Calculated properties

## orthorhombic MgLa2Pt3Zn4 (C222, orthorhombic), Hg at the Zn position (site 1 of 3), 1/12 substitution
r²SCAN+SOC results
mean density of states in a window of roughly ±0.4 eV centred on E_F: 0.495 states/eV per atom